First-principles data

When tetrakis(dimethylamido)hafnium adsorbed on a full inhibitor layer of butylphosphonic acid (bound by BuPO3H2 + H* → PC4H10O3* + H2; 5.1 per nm²), less one molecule per cell, on H-capped silicon (100)-(2×1) surface, one H on each atom of the dimers (1.18 nm² surface unit cell, gas-phase pressure of 10 Pa) is calculated with transition-state theory on rev-vdW-DF2//r²SCAN+rVV10 (remark: not checked against measurements; with estimated vibrations), the log10 of the equilibrium fractional coverage by the intact molecule, ignoring reactions (250 °C) is -10.2.

When Mo(C6H6)2 adsorbed on a full inhibitor layer of aniline (bound by aniline → C6H6N* + ½ H2; 4.5 per nm²) on pristine (100) surface of TiN (1.78 nm² surface unit cell, gas-phase pressure of 10 Pa) is calculated with transition-state theory on r²SCAN+rVV10 (remark: not checked against measurements; a structure isn't fully relaxed; with estimated vibrations), the log10 of the equilibrium fractional coverage by the intact molecule, ignoring reactions (250 °C) is -7.5.

When Mo(C6H6)2 adsorbed on a full inhibitor layer of acetylacetone (enol) (bound by Hacac + OH* → C5H7O2* + H2O; 3.6 per nm²), less one molecule per cell, on amorphous Al2O3 with 7.2 OH per nm² (1.11 nm² cell, gas at 10 Pa) is calculated with transition-state theory on optB88-vdW//r²SCAN+rVV10 (remark: not checked against measurements; a structure isn't fully relaxed; one patch of a glass that a learned potential made; the slab has a lower form; with estimated vibrations), the log10 of the equilibrium fractional coverage by the intact molecule, ignoring reactions (250 °C) is -6.5.

When bis(cyclopentadienyl)dihydridomolybdenum adsorbed on a full inhibitor layer of bis(dimethylamino)dimethylsilane (bound by SiMe2(NMe2)2 + H* → SiC4H12N* + C2H7N; 2.1 per nm²), less one molecule per cell, on amorphous SiO₂ with 4.1×10¹⁴ OH/cm² (1.45 nm² surface unit cell, gas-phase pressure of 10 Pa) is calculated with transition-state theory on r²SCAN+rVV10 (remark: not checked against measurements; one patch of a glass that a learned potential made; the reference layer relaxed to a lower form; the slab has a lower form; with estimated vibrations), the log10 of the equilibrium fractional coverage by the intact molecule, ignoring reactions (250 °C) is -6.8.